Calculations on the elementary step CNH$_2$* → CNH* + H* at the Si/Ti-terminated (0001) surface of Ti$_5$Si$_3$ with harmonic transition-state theory on rev-vdW-DF2 (remark: this method missed its lab check on barriers; the program warned about an electronic state; an adsorbed atom has sunk below the surface; the barrier may be too low, as DFT didn't follow the whole path) yield a log10 of the backward rate constant in s⁻¹ (300 °C, per site at unit coverages) of -8.7.
With DD-PBE0 on HSE06 geometries, we obtain for the Hg$_\text{Si}$ defect in β-Si$_3$N$_4$ (P6$_3$/m) (charge -3, spin 1/2, about Cs symmetry, nucleus: N with 2 Si at 1.64 Å and 1 Hg at 2.42 Å, 2.42 Å from the atom with the most spin, mean of 2 alike) (remark: this charge is never the stable one) an isotropic ¹⁴N hyperfine coupling a of 4.61 MHz, an axial ¹⁴N hyperfine coupling b (A∥ = a + 2b) of 1.90 MHz, a quadrupole coupling eQVzz/h of ¹⁴N of -1.66 MHz and a net spin on the atom (in its Voronoi cell) of 0.035 electrons.
With PBE0-D3(BJ) on r2SCAN+rVV10 geometries, we obtain for the reaction Si-H + HCl → Si-Cl + H2 of one molecule with one Si-H bond in a-Si:H with 10 at.% H (H$_{12}$Si$_{108}$ model) (one 1.5 Å Si–H bond chosen for a low-energy product, attacked Si bonded to 1 H and 3 Si, leaving H bonded to 1 Si) (remark: barely checked against measurements; a learned potential made the glass; probably about 0.2 eV too low, to judge by coupled cluster on molecules) an activation barrier (from the molecule's lowest state beside the bond) of 0.94 eV.
With binary-encounter-Bethe (BEB) theory on Hartree-Fock orbitals with an ωB97M-V threshold, we obtain for gaseous GeCl3(NiPr2) (name: trichloro(diisopropylamino)germane) (remark: this method missed its lab check) a peak total electron-impact ionization cross section of 28.8 Å².
Calculations on an O atom (neighbours Zn at 1.94 Å (which has 4 O), Zn at 1.98 Å (5 O), In at 2.11 Å (5 O), In at 2.21 Å (6 O)) in amorphous InZnO_x (In/Zn = 1/1) (defect-free, melt-quenched sample 6, broadened by 1 eV, energy scale aligned to the experimental peak of ZnO) with LAK with a full core hole on r2SCAN geometries (remark: not checked against measurements; a learned potential made the glass) yield a peak cross-section of the O K-edge absorption (1st of 3 peaks) of 1.13 Mb, a peak cross-section of the O K-edge absorption (2nd of 3 peaks) of 0.83 Mb and a peak cross-section of the O K-edge absorption (3rd of 3 peaks) of 0.41 Mb.
With r2SCAN on HSE06 geometries, we obtain for B on N's site next to Be on B's site in h-BN (P63/mmc) (at the measured lattice, charge 0, spin 1/2, about Cs symmetry, nucleus: N with 3 B at 1.41 to 1.46 Å, 2.66 Å from the atom with the most spin, mean of 2 alike) a net spin on the atom (in its Voronoi cell) of 0.032 electrons.
Calculations on the gas-phase abstraction SiH(N(CH3)2)3 + Br → Si(N(CH3)2)3 + HBr with collision-limit rate theory on ωB97M-V//ωB97X-D3(BJ) (remark: no saddle was found, and the real rate may be far lower) yield a log10 of an upper bound on the rate constant in cm³ molecule⁻¹ s⁻¹ (100 °C, high-pressure limit) of -13.2, a log10 of an upper bound on the rate constant in cm³ molecule⁻¹ s⁻¹ (200 °C, high-pressure limit) of -12.0, a log10 of an upper bound on the rate constant in cm³ molecule⁻¹ s⁻¹ (300 °C, high-pressure limit) of -11.1 and a log10 of an upper bound on the rate constant in cm³ molecule⁻¹ s⁻¹ (400 °C, high-pressure limit) of -10.5.
Calculations on Co migration by the vacancy mechanism in IrSi (Pnma) (on Ir's site, paired with a vacancy of Ir, axes b < a < c, rich limits set by the pure elements or spontaneous vacancies, ignoring other compounds) with r2SCAN meta-GGA (remark: this method missed its lab check; diffusion in real samples may be far faster) yield an activation energy of diffusion with equilibrium vacancies (Ir-rich) of 4.71 eV and an activation energy of diffusion with equilibrium vacancies (Si-rich) of 3.25 eV.
Calculations on solid Hf(C11H20N3)(iPr-guan)(NMe2)2 (C11H20N3 has SMILES CC(C)(C)n1ccn(C(C)(C)C)c1=[N-]) (molecular crystal, space group P212121, 4 formula units per primitive cell, hypothetical packing copied from the Ti analogue) with rev-vdW-DF2 yield a mean Hf-N bond length of 2.131 Å, a shortest intermolecular H-H contact of 2.08 Å, a shortest intermolecular C-H contact of 2.74 Å and a shortest intermolecular C-C contact of 3.37 Å.
Calculations on the reaction In(dmae)2* + F* → In vacancy + InF(dmae)2(g) (dmae = 2-dimethylaminoethoxide) at a top In atom (originally bonded to 3 O and 3 F) on fluorinated bixbyite In2O3(111), with 3.4 F per nm² (1.78 nm² cell) with rev-vdW-DF2//r2SCAN+rVV10 (remark: not checked against measurements; a state may be metastable; crowded by its periodic images) yield a desorption energy of the etch product of 5.02 eV.
Calculations on Ni diffusion via vacancies in ZrSi$_2$ (Cmcm) (on Si's site, paired with a Si vacancy, axes c < a < b) with PBEsol on r2SCAN geometries (remark: not checked against measurements; activation energies built on it missed their lab check) yield a migration barrier (along [001]) of 0.96 eV, a upper bound on the migration barrier (within the (010) plane) of 1.12 eV, a upper bound on the migration barrier (in all three dimensions) of 1.82 eV and a top of the highest hop in which the guest moves (above the lowest guest-vacancy pair) of 0.94 eV.
With ωB97X-D3(BJ), we obtain for the gas-phase oxidative addition TaHCp2 + N2H4 → TaH(NH2)2Cp2 a Hirshfeld charge on the Ta in the product of 0.50 e.